First-principles data

[RPBE] germanium-I, N_Ge–Sb_Ge pair, exp. lattice, q = 0, C3v: mean distance from N to 3 Ge neighbours (for the defect's N, 64-site cell, one k-point) = 1.966 Å